According to RPBE//r2SCAN+rVV10, the reaction O-H* + MoOCl4 → O-MoCl4(OH)* (addition across a double bond) on α-cristobalite SiO2(101) surface with a single-silanol density of 4.9 nm⁻² (surface cell area 1.63 nm²) (remark: not checked against measurements; a higher saddle may lie on the way) has an activation barrier (from the adsorbed state) of 1.22 eV, a transition-state energy (relative to the separated reactants) of 1.51 eV, a reverse barrier of 0.65 eV and an overall barrier (largest rise from any state to a later one) of 1.51 eV.

According to ωB97M-V//r2SCAN+rVV10, the etch step (*Si)2SiCl2 + Cl2(g) → (*Si)SiCl3 + *SiCl (Cl2 breaking the Si-Si back bond; once the site has reacted with 1 Cl2) on Si(100)-(2×1):Cl with one Cl on each dimer atom (surface unit cell of 1.18 nm²) (remark: r2SCAN+rVV10 missed its lab check on barriers; a lower path may exist; includes the strain of a crowded layer) has an activation barrier (from the adsorbed state) of 0.72 eV, a transition-state energy (relative to the separated reactants) of 0.51 eV, a reverse barrier of 3.41 eV and an overall barrier (largest rise from any state to a later one) of 0.72 eV.